Calculated properties

harmonic transition-state theory on rev-vdW-DF2 predicts that Zr(CH<sub>3</sub>C(CH<sub>2</sub>)CH<sub>3</sub>)Br<sub>3</sub>* ⟶ ZrBr<sub>3</sub>* + CH<sub>3</sub>C(CH<sub>2</sub>)CH<sub>3</sub>* over the Al termination of D023-type ZrAl<sub>3</sub>(110) (remark: this method missed its lab check on barriers; close to its periodic image, so may depend on the cell's size) has a log10 of the forward rate constant in s⁻¹ (200 °C) of 1.8, a log10 of the forward rate constant in s⁻¹ (300 °C) of 3.8, a log10 of the forward rate constant in s⁻¹ (400 °C) of 5.3 and a log10 of the backward rate constant in s⁻¹ (300 °C, per site at unit coverages) of 6.7.

DFT-r2SCAN gives amorphous SiOₓ (x = 1.75) containing one interstitial Rh atom (q = +2, ensemble mean over amorphous models, lowest-energy site in each) (remark: the glass is a bond-switching model) a net spin moment of 1 μB.

r2SCAN + transition-state theory predicts that H interstitial in amorphous In-Ga-Zn-O (In:Ga:Zn = 10:1:1) (mean value over samples) (remark: a learned potential made the glass; the activation energy is too high, to judge by measurements) has a log10 of the defect's diffusivity in cm²/s (charge +1, at 100 °C) of -18.3, a log10 of the defect's diffusivity in cm²/s (charge +1, at 200 °C) of -14.7, a log10 of the defect's diffusivity in cm²/s (charge +1, at 300 °C) of -12.4 and a log10 of the defect's diffusivity in cm²/s (charge +1, at 400 °C) of -10.8.

harmonic transition-state theory on RPBE//rev-vdW-DF2 gives the elementary step Ni(CH<sub>2</sub>CHCH<sub>2</sub>)<sub>2</sub>* → Ni(CH<sub>2</sub>CHCH<sub>2</sub>)(CH<sub>2</sub>CHCH)* + H* on δ-phase Ni<sub>2</sub>Si(100) in the b < a < c axis setting (Ni termination) with Si pre-adsorbed at 13.4 per nm² (slab cell with a surface area of 1.05 nm²) (remark: the surface itself rearranges; may be too fast, as any rise to the separated fragments isn't counted) a log10 of the forward rate constant in s⁻¹ (200 °C) of 0.3, a log10 of the forward rate constant in s⁻¹ (300 °C) of 2.6, a log10 of the forward rate constant in s⁻¹ (400 °C) of 4.2 and a log10 of the reaction probability per collision from the gas (300 °C) of -0.3.

HSE06-D3(BJ)//r2SCAN+rVV10 predicts that the reaction Hf* + 4 F* + 3 Htfac(g) → Hf vacancy + HfF(tfac)3(g) + 3 HF(g) (tfac = trifluoroacetylacetonate) at a top Hf atom (originally bonded to 6 F; already out on the surface, 6.3 Å from its lattice site) on fluorinated monoclinic HfO2(-111), with 18.3 F per nm² (in a rebuilt form of the surface, 1.31 nm² cell) (remark: r2SCAN+rVV10 missed its lab check on which materials etch; the surface has many rebuilt forms, and lower ones may exist; the surface is metastable, as it has a lower form) has an overall reaction energy per atom removed of 2.09 eV.

r2SCAN ΔSCF predicts that an Al atom (bonded to 3 O at 1.79 to 1.91 Å and 2 Mo at 2.66 to 2.97 Å; 2.3 Å into the amorphous Al2O3 from the electrode's outer plane) in a stack of a-Al<sub>2</sub>O<sub>3</sub> between molybdenum (110) contacts (remark: atoms' shifts narrowly missed their lab check; one small model of the interface; the stack has a lower, rebuilt form; the shift's zero is unsure by a few tenths of an eV; the frozen core made Al's shifts 12% off in test molecules) has a core-level Al 2p binding-energy shift (relative to the mean line 3 to 5.5 Å from the metal in the amorphous Al2O3) of -1.70 eV.

B2GP-PLYP-D3(BJ)//ωB97X-D3(BJ) predicts that the gas-phase dissociation MnCp(CO)(OH2) → Mn(CO)(OH2) + Cp (remark: not checked against measurements; a ground state's spin is unsure; spin-contaminated) has a bond dissociation energy at 0 K of 3.56 eV.

DFT-HSE06 predicts that Ge dangling bond back-bonded to two Ge and one O near the Al<sub>2</sub>O<sub>3</sub>/Ge(001) interface (0.3 Å into the Ge from interface 2, the lower (001) face of Ge against Al2O3, total charge 0, reaction: Ge-H → H in one of that atom's back bonds) (remark: one path at one site in one model; the bonds that change differ from those named; the products have a lower arrangement; not checked against measurements) has a reverse barrier of 0.34 eV and a reaction energy (final less initial state) of 0.74 eV.

B3LYP-D4/C-PCM gives the second intermediate that forms as the H<sub>2</sub>F<sub>3</sub>⁻ ion splits the Si–N bond of an aqueous Si(NH<sub>2</sub>)F<sub>2</sub>-N(SiH<sub>3</sub>)<sub>2</sub> cluster used to model Si3N4 (3 further explicit waters, etchant at 1 mol/L, associative path; at this point: adduct) a Si-N distance (bond to the leaving group) of 1.729 Å.

DFT-r2SCAN gives Ar trapped at a vacancy of Al in AuAl2 [Fm-3m] (Ar next to 4 Au and 6 Al) a Bader charge of Ar of -0.10 e and a Bader volume of Ar of 18.8 Å³.

transition-state theory with Eckart tunneling on PW6B95-D3(BJ)//ωB97X-D3(BJ) predicts that the gas-phase ligand exchange via proton transfer ReCl<sub>5</sub> + HN(CH<sub>3</sub>)<sub>2</sub> → Re(N(CH<sub>3</sub>)<sub>2</sub>)Cl<sub>4</sub> + HCl (remark: the same calculation in ωB97M-V missed its lab check on rates; strong spin-orbit coupling is left out) has a log10 of the rate constant in cm³ molecule⁻¹ s⁻¹ (100 °C, high-pressure limit) of -16.8, a log10 of the rate constant in cm³ molecule⁻¹ s⁻¹ (200 °C, high-pressure limit) of -16.3, a log10 of the rate constant in cm³ molecule⁻¹ s⁻¹ (300 °C, high-pressure limit) of -16.0 and a log10 of the rate constant in cm³ molecule⁻¹ s⁻¹ (400 °C, high-pressure limit) of -15.6.

PBEsol ΔSCF on r2SCAN+rVV10 geometries gives a Ta atom (in Cl4Ta; bonded to 4 Cl, and to 2 Co of the surface) of the adsorbed product of the step TaCl5 → TaCl4* + Cl* on bare Co(0001) (coverage 1.19 per nm²) (remark: its lab check passed, but had no case like this; its calibration, in a metal, may not carry over; the product may have lower forms; about the mean of a spin-split line; less sure for a transition metal in a compound) a core-level Ta 4f7/2 binding energy (from the Fermi level, calibrated to one measured line) of 23.88 eV.